DFT results

crystal, symmetry, case, functional, result
TaNbMn, Imma, no spin, PBEsol, N(E) within ~0.4 eV of EF 1.080 states/eV per atom; energy difference ΔE with respect to the ferromagnetically initialised state 9.22 meV per Mn atom
C10H6N2Se2, P-1, -, PET-OMAD-S+D3(BJ) (machine-learned potential), modulus of rigidity (Hill average) 4.79 GPa; E_Hill 12.86 GPa; Hill-averaged Poisson ratio 0.342